Simulation summary

Task: estimate the r²SCAN+rVV10 result for Eu1 H4 O8 P2 (space group P1, triclinic).
Answer: average Eu Bader charge 1.69 e, average H Bader charge 0.67 e, average P Bader charge 3.87 e and average O Bader charge -1.51 e

Task: estimate the DFT (r2SCAN) result for PtAgZn2 (space group Fm-3m).
Answer: absorption cross section per unit volume of a small sphere in water from 400 to 700 nm 37 μm²/μm³ and absorption cross section per unit volume of a small sphere in water from 700 to 1350 nm 0.98 μm²/μm³

Task: estimate the r²SCAN+rVV10 result for C6H16Cl2N2Pd (space group Cc, monoclinic).
Answer: C 2p PDOS per atom integrated over occupied states 3.1, centre of gravity of the occupied C 2p states with respect to the top of the valence band -5.20 eV, Cl 3p PDOS per atom integrated over occupied states 5.6 and centre of gravity of the occupied Cl 3p states with respect to the top of the valence band -1.68 eV

Q: What does DFT (r2SCAN) give for CaPd3Bi (space group Imma)?
A: The absolute value of eQV_zz/h at the bismuth nucleus is 346 MHz and the maximum bismuth nuclear quadrupole resonance (NQR) frequency is 56.8 MHz.